DFT results

At the PET-OMat-S (machine-learned potential) level, IrCu (space group P4/nmm) shows an energy of formation of 0.06 eV per atom.